With GFN1-xTB (tight binding), we obtain for SiC (space group P3m1, #156) a density of states within about 0.4 eV of the Fermi level of 0.150 states/eV per atom.